Calculated properties

| formula | symmetry | system | functional | computed lowest direct band-gap energy E_dir [eV] |
|---|---|---|---|---|
| Ge1 Hf1 O6 Sn2 | R3, no. 146 | on the lattice of Sn2HfSiO6 | SCAN | 3.054 |